With HSE06 on r²SCAN geometries, we obtain for an In atom (neighbours O at 2.04, 2.06, 2.13, 2.20 and 2.23 Å; nearest metal Ga at 2.86 Å; 3.81 Å from the defect) at an O vacancy (charge +1; the missing O was bonded to 2 In and 2 Ga; nearest metals Ga at 1.9 Å, In at 2.1 Å, Ga at 2.5 Å, In at 2.6 Å and Ga at 3.4 Å) in amorphous InGaZnO4 of low density (5.53 g/cm³) (remark: a learned potential made the glass; this form is never the stable one in HSE06) a l = 0 component of the spin population in the atom's PAW augmentation sphere of 0.002 electrons, an atomic p spin population (PAW sphere) of 0.000 electrons and a l = 2 spin population in the atom's PAW augmentation sphere of 0.000 electrons.

Calculations on a Ga atom (neighbours O at 1.87, 1.93 and 1.96 Å; nearest metal Ga at 3.16 Å; 1.71 Å from the defect) with the most spin in its sphere at an O vacancy (charge +1; the missing O was bonded to 3 Ga; nearest metals Ga at 1.7 Å, Ga at 2.5 Å, Ga at 2.6 Å, Ga at 3.6 Å and Ga at 3.6 Å) in am-Ga<sub>2</sub>O<sub>3</sub> with HSE06 on r²SCAN geometries (remark: a learned potential made the glass; this form is never the stable one in HSE06) yield a l = 0 component of the spin population in the atom's PAW augmentation sphere of 0.229 electrons, an atomic p spin population (PAW sphere) of 0.126 electrons and a l = 2 spin population in the atom's PAW augmentation sphere of 0.004 electrons.

With DFT (r2SCAN), we obtain for an O atom (neighbours Ga at 1.83 Å (which has 4 O), Zn at 1.95 Å (4 O), In at 2.10 Å (6 O); H at 2.20 Å; 2.2 Å from the defect) at interstitial H (charge 0; as H on metal; nearest metals Zn at 1.8 Å, Zn at 1.9 Å, Zn at 2.6 Å, Ga at 2.6 Å and Zn at 3.0 Å) in amorphous In-Ga-Zn oxide (In:Ga:Zn = 2:1:3) (remark: a learned potential made the glass; the structure isn't a minimum in HSE06; this form is never the stable one in HSE06) a l = 0 component of the spin population in the atom's PAW augmentation sphere of 0.003 electrons and an atomic p spin population (PAW sphere) of 0.090 electrons.

Calculations on a Ga atom (neighbours O at 1.89, 1.95, 1.98, 2.03 and 2.05 Å; nearest metal Ga at 3.02 Å; 1.79 Å from the defect) at an O vacancy (charge +1; the missing O was bonded to 1 In and 3 Ga; nearest metals Ga at 1.8 Å, Ga at 1.8 Å, Ga at 2.3 Å, In at 2.8 Å and Ga at 3.1 Å) in amorphous In-Ga oxide (In:Ga = 1:2) with DFT (r2SCAN) (remark: a learned potential made the glass; this form is never the stable one in HSE06) yield a l = 0 component of the spin population in the atom's PAW augmentation sphere of 0.018 electrons, an atomic p spin population (PAW sphere) of 0.020 electrons and a l = 2 spin population in the atom's PAW augmentation sphere of 0.009 electrons.